{"formula": "Bi2Sb4SeTe8", "sg": "C2/m", "case": "sheet, 1 layer", "xc": "rVV10", "VBM depth below vacuum [eV]": 5.24}
{"formula": "ordered Ba0.8Ca0.2F2(100)", "sg": "I4/m", "case": "film 9.5 angstroms in thickness", "xc": "HISS+SOC", "VBM depth below vacuum [eV]": 7.36}
{"formula": "Cu2Se4SnTl2(110)", "sg": "Fmm2", "case": "film 16.0 angstroms in thickness", "xc": "HISS", "VBM depth below vacuum [eV]": 6.17}
{"formula": "InSbTe3", "sg": "Pnma", "case": "atomically thin sheet, 3 monolayers", "xc": "HISS", "VBM depth below vacuum [eV]": 5.43}
{"formula": "NaBeP", "sg": "P4/nmm", "case": "(100) surface, 7.5 Å film", "xc": "GGA-PBEsol", "VBM depth below vacuum [eV]": 3.65}
{"formula": "Hf2S6Ti", "case": "neutral S-on-Hf antisite defect (SHf) in a sheet, 36-atom supercell", "xc": "GGA-PBEsol", "remark": "doubtful", "VBM depth below vacuum [eV]": 6.17}
{"formula": "Cs2PbS4Zn2(010)", "sg": "C2/m", "case": "film 8.1 angstroms in thickness", "xc": "PBEsol+D3(BJ)", "VBM depth below vacuum [eV]": 4.04}
{"formula": "P2WO8", "sg": "P-3m1", "case": "sheet, 2 layers", "xc": "HSE06 hybrid DFT", "VBM depth below vacuum [eV]": 11.06}
{"formula": "Ca2AgAuAs2", "sg": "P-6m2", "case": "(11-20) surface, 8.8 Å film", "xc": "DFT-LDA", "VBM depth below vacuum [eV]": 4.26}
{"formula": "C2HfSb2Sc3(11-20)", "sg": "P3m1", "case": "film 6.7 angstroms in thickness", "xc": "HSE06 hybrid DFT", "VBM depth below vacuum [eV]": 3.58}
{"formula": "ScAgTe2", "sg": "P-421m", "case": "(001) surface, 9.1 Å film", "xc": "mBEEF", "VBM depth below vacuum [eV]": 5.68}
{"formula": "PtS4Se2Sn2", "sg": "Cm", "case": "atomically thin sheet, 2 monolayers", "xc": "r²SCAN-L", "remark": "doubtful", "VBM depth below vacuum [eV]": 6.12}